DFT results

Within DFT-HSE06, In2Ti2O7 [C2/m] is found to have a calculated energy band gap of 4.9 eV.